Computed values

| Compound | Space group | Case | Functional | Remark | Result |
|---|---|---|---|---|---|
| GeTi3O8 | R3m | +1.2% biaxial strain in the (0001) plane | LDA | doubtful | hole mass (harmonic mean over directions) 1.429 m_e |
| BiSnIn4Au6 | C2/m | -2.4% (010) biaxial strain | PBE | - | density of states within about 0.4 eV of the Fermi level 0.404 states/eV per atom; mean in-plane stress, positive in tension -1.743 GPa |